With r2SCAN+rVV10, we obtain for a Cl atom (bonded to Al; accepting an H bond from N, accepting 2 H bonds from O) of intact adsorbed AlMe2Cl on (0001) surface of β-Si3N4 with OH and NH coverages of 6.0 and 6.0 nm⁻² (coverage = 0.67/nm2) (remark: the surface is metastable, as it has a lower form; a bond of the surface opens) an interatomic distance between bonded Cl and Al atoms of 2.27 Å, a H···A hydrogen-bond length (accepted from N) of 2.52 Å, a shortest H···acceptor distance among hydrogen bonds accepted from O of 2.28 Å and a height relative to the topmost heavy atom of the surface before adsorption of 1.9 Å.